Q: What does DFT-r2SCAN give for Zr3MnB7 [Cmcm, no. 63]?
A: The ħω_p is 3.00 eV, the √⟨v_F²⟩ is 4.10 ×10⁵ m/s, the figure of merit ρ0λ is 23.6 ×10⁻¹⁶ Ω m², the ωp,min is 2.76 eV, the maximum plasma frequency is 3.31 eV and the electrical resistivity times electron mean free path (ρ·λ) for transport along the best axis is 20.1 ×10⁻¹⁶ Ω m².

Q: What does DFT-r2SCAN give for Ba2GaNpO6 [Fm-3m]?
A: The minimum Ga–O interatomic distance is 2.02 Å, the minimum Np–O interatomic distance is 2.14 Å and the minimum Ba–O interatomic distance is 2.94 Å.

Task: estimate the r²SCAN+U result for BaMo2F8 [Immm, no. 71].
Answer: shear elastic modulus 24.9 GPa, Young's modulus E 65.4 GPa, Poisson coefficient 0.31, calculated density 4.95 g/cc, bulk modulus 49.9 GPa and universal anisotropy index A^U 7.4

Task: estimate the DFT-r2SCAN result for MgIrIn4 [Pmma, no. 51].
Answer: resistivity × MFP, worst axis 28.6 ×10⁻¹⁶ Ω m²

Task: estimate the DFT-r2SCAN result for Hf4CuGaC2 [P-6m2].
Answer: CIELAB lightness 70, a* (CIELAB colour) 13, CIELAB b* -1 and C*ab 13

Task: estimate the r²SCAN+rVV10 result for C10H14B2Cl4MnN2O4 [P-1, no. 2].
Answer: N 2p orbital occupancy per atom 2.8, VBM-referenced center of mass of the occupied N 2p partial DOS -7.48 eV, H 1s orbital occupancy per atom 0.5, VBM-referenced center of mass of the occupied H 1s partial DOS -7.62 eV, Mn 3d orbital occupancy per atom 5.2 and VBM-referenced center of mass of the occupied Mn 3d partial DOS -1.93 eV

Task: estimate the DFT-r2SCAN result for CaLaPd [P21/c, no. 14].
Answer: absorptive part of the interband relative permittivity at 3 eV 6.4 and absorptive part of the interband relative permittivity at 5 eV 5.4

Q: What does r²SCAN+rVV10 give for CdMoPoO6 [P-421m, no. 113]?
A: The hole effective mass in the ab plane is 3.8 mₑ and the c-axis hole effective mass is 1.1 mₑ.

Q: What does DFT-r2SCAN give for Sr2Pd5Pt5 [Pmmm, no. 47]?
A: The absorptive part of the interband relative permittivity at 0.5 eV is 77, the absorptive part of the interband relative permittivity at 0.75 eV is 35, the absorptive part of the interband relative permittivity at 1 eV is 40, the absorptive part of the interband relative permittivity at 1.25 eV is 36, the absorptive part of the interband relative permittivity at 1.5 eV is 30 and the absorptive part of the interband relative permittivity at 2 eV is 20.

Q: What does r²SCAN+rVV10 give for CaZrBi2 [R-3m, no. 166]?
A: The bare conduction-electron plasma energy Ep is 2.58 eV, the smallest eigenvalue of the unscreened plasma frequency tensor is 2.11 eV, the energy of the lowest plasmon mode is 14.72 eV, the solar absorptance of an opaque sample is 56 %, the fraction of daylight transmitted by a 10-nm-thick film is 43 % and the width of the energy range where the principal components of Re ε differ in sign is 0.00 eV.

Q: What does DFT-r2SCAN give for Ca6(Te2O6)(TeO3)2Br4 [C2/m, no. 12]?
A: The average Bader charge of Ca is 1.64 e, the average Bader charge of Te is 2.29 e, the average Bader charge of Br is -0.80 e and the average Bader charge of O is -1.32 e.

Task: estimate the DFT-r2SCAN result for ordered Zr0.5Ti1.5Pd [P4mm, no. 99].
Answer: ħω_p 3.75 eV, √⟨v_F²⟩ 3.51 ×10⁵ m/s, figure of merit ρ0λ 13.7 ×10⁻¹⁶ Ω m², ωp,min 2.92 eV, maximum plasma frequency 4.10 eV and electrical resistivity times electron mean free path (ρ·λ) for transport along the best axis 11.5 ×10⁻¹⁶ Ω m²

Task: estimate the DFT-r2SCAN result for Na5Dy4Si4O16F [I-4, no. 82] (remark: 4f levels left out).
Answer: hull distance 0.0 meV per atom and calculated density 5.33 g/cc

Q: What does DFT-HSE06 give for Ni2MnV3(PO4)6 [P1]?
A: The theoretical min. direct gap is 1.61 eV.

Task: estimate the DFT-r2SCAN result for InPaBr6 [C2/m].
Answer: r2SCAN gap without SOC 1.44 eV

Task: estimate the DFT-HSE06 result for La4GeSiSe2 [Imma, no. 74].
Answer: theoretical electronic band gap 0.0 eV